First-principles data

formula  space group  functional  result
Ca15Al4Sb6Te12  C2/m  an optimally tuned hybrid (PBE-based)  SR exact-exchange weight from optimal tuning 32.4 %; second central moment of the Wannier function used in the tuning procedure 4.07 Å²
FeNi2  P-3m1  r2SCAN  heat of formation -0.02 eV per atom